Calculations on the reaction AlH3(N(CH3)3)* → AlH2(N(CH3)3)* + H* on Mo(110) precovered with 2.9 (CH3)3CN per nm² (1.75 nm² cell) with optB88-vdW//rev-vdW-DF2 (remark: the same calculation in rev-vdW-DF2 missed its lab check on clean surfaces' barriers) yield a transition-state energy referenced to the vapour-phase reactant of -2.40 eV.

Calculations on HCOOH* dissociation to COOH* + H* on CH2CHCH2/Ru(0001) with 2.9 CH2CHCH2 species/nm² (surface cell area 1.02 nm²) with RPBE//rev-vdW-DF2 (remark: any barrier to entering the layer is left out) yield a transition-state energy referenced to the vapour-phase reactant of 0.91 eV.

Calculations on the reaction SiH4* → SiH3* + H* on Si-terminated tetragonal WSi2(112) precovered with 6.4 Br per nm² (1.24 nm² cell) with rev-vdW-DF2 (remark: this method missed its lab check on clean surfaces' barriers; the layer has a lower arrangement that the search missed; the surface itself rearranges) yield a transition-state energy referenced to the vapour-phase reactant of 0.60 eV.

Calculations on the reaction Si2Cl6* → 2 SiCl3* on Si-terminated C54-TiSi2(111) precovered with 5.1 I per nm² (1.36 nm² cell) with RPBE//rev-vdW-DF2 (remark: the surface itself rearranges; the barrier may be too low, as DFT didn't follow the whole path) yield a transition-state energy referenced to the vapour-phase reactant of 3.89 eV.

Calculations on CH3CH2I* dissociation to C2H5* + I* on I/Rh(111) with an initial coverage of 5.0 I atoms/nm² (surface cell area 1.01 nm²) with optB88-vdW//rev-vdW-DF2 (remark: the same calculation in rev-vdW-DF2 missed its lab check on clean surfaces' barriers; any barrier to entering the layer is left out) yield a transition-state energy referenced to the vapour-phase reactant of 0.08 eV.

With rev-vdW-DF2, we obtain for the elementary step *HCOOH → *COOH + *H on Ir(111) in the presence of 1.9 adsorbed MeCp per nm² (surface cell area 1.61 nm²) (remark: this method missed its lab check on clean surfaces' barriers; any barrier to entering the layer is left out) a transition-state energy referenced to the vapour-phase reactant of -0.25 eV.

With RPBE//rev-vdW-DF2, we obtain for the reaction AlH3(N(CH3)3)* → AlH3* + N(CH3)3* on Al/Sc-terminated Al3Sc(111) precovered with 3.4 N(CH3)2 per nm² (surface cell area 1.16 nm²) (remark: the layer rearranges into a higher form than its reference, and a lower one may exist; only an estimate, as no saddle converged) a transition-state energy referenced to the vapour-phase reactant of 1.32 eV and an ETS(covered) − ETS(clean), both relative to the gas phase of 1.50 eV.

With RPBE//rev-vdW-DF2, we obtain for MoF6(ads) → MoF5(ads) + F(ads) on tetragonal MoSi2(112) (Si termination, F precoverage 7.3 nm⁻²) (surface cell area 1.24 nm²) (remark: the surface itself rearranges; the layer rearranges into a higher form than its reference, and a lower one may exist; may include a further rebuilding of the surface; any barrier to entering the layer is left out; the saddle is mainly another motion than the bond's breaking) a transition-state energy referenced to the vapour-phase reactant of 0.59 eV.

With r2SCAN+rVV10//rev-vdW-DF2, we obtain for the reaction SiI2* → SiI* + I* on Co/Si-terminated CoSi2(110) (remark: the same calculation in rev-vdW-DF2 missed its lab check) a transition-state energy referenced to the vapour-phase reactant of -2.84 eV.

Calculations on SiH3N(CH3)2(ads) → SiH2N(CH3)2(ads) + H(ads) on Me-amd-precovered (3.2 nm⁻²) Co/Si-terminated CoSi(100) (1.56 nm² cell, Me-amd: N,N'-dimethylacetamidinate) with r2SCAN+rVV10//rev-vdW-DF2 (remark: the same calculation in rev-vdW-DF2 missed its lab check on clean surfaces' barriers; the layer has a lower arrangement that the search missed; any barrier to entering the layer is left out; the slab's lower magnetic state isn't used) yield a transition-state energy referenced to the vapour-phase reactant of -0.55 eV.

With r2SCAN+rVV10//rev-vdW-DF2, we obtain for the reaction Si2H6* → 2 SiH3* on Si-terminated IrSi(011) (axes b < a < c) precovered with 5.1 F per nm² (surface cell area 1.57 nm²) (remark: the same calculation in rev-vdW-DF2 missed its lab check on clean surfaces' barriers; any barrier to entering the layer is left out; only an estimate, as no saddle converged; further bonds break past the saddle) a transition-state energy referenced to the vapour-phase reactant of -0.23 eV.

Calculations on the RuCl4* → RuCl3* + Cl* step on Al-terminated RuAl(100) at a C2H5 precoverage of 4.7 nm⁻² (surface cell area 1.07 nm²) with RPBE//rev-vdW-DF2 (remark: the barrier may be too high, as the path starts above the reactants' lowest state; the layer rearranges into a higher form than its reference, and a lower one may exist) yield a transition-state energy referenced to the vapour-phase reactant of -1.53 eV and an ETS(covered) − ETS(clean), both relative to the gas phase of 3.50 eV.